According to PBEsol on HSE06 geometries, Fe on Al's site in wurtzite AlN in P63mc (charge -1, spin 2, about Cs symmetry, nucleus: Al with 4 N at 1.84 to 1.91 Å, 3.11 Å from the atom with the most spin, mean of 2 alike) (remark: not a gapped ground state in this method; the isotropic part lacks core polarization) has an isotropic component of the aluminum-27 hyperfine interaction of 2.91 MHz and a ²⁷Al anisotropic hyperfine constant b (A∥ = a + 2b) of 0.57 MHz.
According to DD-PBE0 on HSE06 geometries, Y on Al's site next to Zn on Al's site in alpha-Al2O3 in R-3c (charge 0, spin 1/2, about C1 symmetry, nucleus: Al with 6 O at 1.82 to 1.98 Å, 1.98 Å from the atom with the most spin) (remark: the isotropic part lacks core polarization) has an isotropic component of the aluminum-27 hyperfine interaction of -13.7 MHz and a ²⁷Al anisotropic hyperfine constant b (A∥ = a + 2b) of 0.71 MHz.